Computed values

Within HSE06, Cu1 O3 Si1 (#51) (remark: not the ground state) is found to have a calculated gap between the highest occupied and lowest unoccupied levels of 3.804 eV and a maximum spin magnetic moment on a single atom of 0.777 μ_B.

Within LDA, mercury at the gallium position (site 5 of 5) in As3 Ga5 In1 Sb3 (#6) (site fraction 1/10) is found to have a calculated gap between the highest occupied and lowest unoccupied levels of 0.000 eV.

Within HSE06+D3(BJ), As substituting for Se in Pt5S8Se2 (P-3m1) (1 in 6) is found to have a calculated gap between the highest occupied and lowest unoccupied levels of 0.000 eV.

Within r²SCAN, a neutral Pt vacancy in β-PtO2 (Pnnm) (24-atom cell) is found to have a calculated gap between the highest occupied and lowest unoccupied levels of 0.000 eV.

Aluminum at the silicon position in cubic BaSi₂ (site fraction 1/32) was studied in r²SCAN, where its calculated gap between the highest occupied and lowest unoccupied levels equals 0.000 eV.

A neutral missing titanium atom (next to 4 S and 2 Se) in a sheet of Hf3 S4 Se6 Ti2 (calculated in a cell of 30 atoms) was studied in HSE06, where its calculated gap between the highest occupied and lowest unoccupied levels equals 0.000 eV.

Bi2Fe4SO8 (Pm) (far pair) was studied in PBEsol (remark: not the ground state; doubtful: the moment doesn't fit the electron count, so bands are partly filled on this k-mesh), where its calculated gap between the highest occupied and lowest unoccupied levels equals 0.000 eV.

A neutral Sb interstitial in InSb2Se3 (P-3m1) (48-atom cell) was studied in MS1, where its calculated gap between the highest occupied and lowest unoccupied levels equals 0.000 eV.

A neutral lanthanum-on-silver antisite (6-fold site) in Ag3 La1 Sb2 (#164) (calculated in a cell of 36 atoms) was studied in LDA, where its calculated gap between the highest occupied and lowest unoccupied levels equals 0.000 eV.

Within r²SCAN, hydrogen at the oxygen position (site 1 of 3) in langasite-type Ba₃Ga₃Si₂NbO₁₄ (7.14% H-doped) is found to have a calculated gap between the highest occupied and lowest unoccupied levels of 0.000 eV.

Germanium at the aluminum position (site 2 of 2) in Al2 In4 N1 P5 (#6) (site fraction 1/4) was studied in OFR2, where its calculated gap between the highest occupied and lowest unoccupied levels equals 0.000 eV.

A neutral missing antimony atom (site 2 of 2) in As5 Ga7 Sb2 (#8) (calculated in a cell of 42 atoms) was studied in PBEsol, where its calculated gap between the highest occupied and lowest unoccupied levels equals 0.000 eV.